Simulation summary

## a bilayer of HfSSe (S-Hf-Se from the bottom) on HfS2 in AbC AcB stacking, sites lettered from the bottom, anions in capitals, strained to a common lattice
HSE06-D3(BJ) on r2SCAN+rVV10 geometries results
remark: not checked against measurements
electrostatic potential step (vacuum above minus below): -11.1 mV

## amorphous InGaZnO_x (In/Ga/Zn molar ratio 2/3/1), O atom (bonded to 1 In and 2 Ga; 3.91 Å from the defect) at interstitial H (charge -1; as a hydroxyl; nearest metals In at 2.6 Å, Ga at 2.8 Å, In at 2.9 Å, Ga at 3.0 Å and In at 3.1 Å)
r2SCAN results
remark: not checked against measurements; a learned potential made the glass; metals trap two of the electrons, and in HSE06 such forms are almost never as stable as charge +1; includes a lasting rearrangement of the glass; without the cell's charged background, about 0.2 eV higher per unit of positive charge; with the core hole its sign may differ
initial-state O 1s binding-energy shift (relative to its element's mean in the defect-free film): -0.10 eV
initial-state O 1s binding-energy shift (relative to the same atom without the defect): 0.17 eV